DFT results

crystal  functional  log10 of the specific contact resistance in Ω cm²
substitutional In on Ge site 3 of plane 2, with 1 Ge and 3 Si nearest neighbors, in sample 3 of an amorphous Ti₀.₃₃(Si,Ge)0.67 contact to Si₀.₅Ge₀.₅  a tunnelling model on r²SCAN (VASP, relaxed)  -9.12